First-principles data

| Formula | System | Functional | Remark | Result |
|---|---|---|---|---|
| a free-standing (111) film of 3 cation layers cut from polar orthorhombic (Pca21) ZrO2 | polar axis c, in-plane lattice relaxed, with areas as cut, bare, faces named by its polarization as cut | PBEsol on r²SCAN+rVV10 geometries | not checked against measurements; the film left that phase as it relaxed, and what it became depends on the search | excess energy per surface area (mean of both faces, relative to the crystal) 0.956 J/m²; energy relative to the bulk monoclinic (P21/c) phase 507.5 meV per cation; vacuum level at the polarization's positive face minus that at its negative face 0.00 eV |
| Pca2_1 Hf0.5Zr0.5O2 (011) slab in vacuum (7 cation layers) | polar axis c, Hf and Zr in alternate planes, bare | one-shot HSE06 on r²SCAN+rVV10 orbitals and geometries | not checked against measurements; includes the effect of the field from its faces' net charge; it may have no barrier to the lower form; only metastable | excess energy per surface area (mean of both faces, relative to the crystal) 1.655 J/m²; energy relative to the bulk monoclinic (P21/c) phase 619.1 meV per cation |
| Pca2_1 HfO2 (111) slab in vacuum (5 cation layers) | polar axis c, 1×2 cell, with 1 × (F⁻ added on the positive face and O replaced by F on the negative face) per 90 Å² cell | r²SCAN on r²SCAN+rVV10 geometries | not checked against measurements; includes the effect of the field from its faces' net charge | excess energy per surface area (mean of both faces, relative to the crystal and free HF and H2O at 0 K) 1.150 J/m²; energy relative to the bulk monoclinic (P21/c) phase and free HF and H2O at 0 K 384.0 meV per cation; energy change from the bare film (per pair of charges put on the faces, taking up HF and giving off H2O, negative if favorable) -3.950 eV |